Calculated properties

Crystal & System & Theory & Remark & Quadrupole coupling C_Q of ¹⁷O [MHz] \\
\hline
low-density non-crystalline InGaZnO$_4$ (mass density 5.53 g/cm³) & O atom (bonded to 2 In and 2 Zn at 1.91 to 2.29 Å), pristine, quenched model 1 & r²SCAN with semicore states & such values missed their lab check; a learned potential made the glass & -1.96 \\